formula & space group & case & theory & remark & highest optical phonon frequency at Γ [cm^-1] \\
\hline
NiAs-type CuSn & P6$_{3}$/mmc, no. 194 & applied [0001]–[11$\bar{2}$0] shear of +1.5% & HSE & without LO-TO splitting & 225 \\
cubic AgCo$_{4}$Nb & F$\bar{4}$3m, no. 216 & - & r²SCAN & doubtful; without LO-TO splitting & 352 \\
Na2SrPbBr6 & R3 & - & r²SCAN & without LO-TO splitting & 156 \\
TiPTe & Immm & - & r²SCAN & without LO-TO splitting & 320 \\